Calculated properties

| formula | symmetry | theory | mean distance from the Pd site to its 12 nearest neighbours [Å] |
|---|---|---|---|
| Pd3Fe | C2/m | DFT (PBE) | 2.755 |
| PdPtNi2 | P2/m | DFT (PBE) | 2.670 |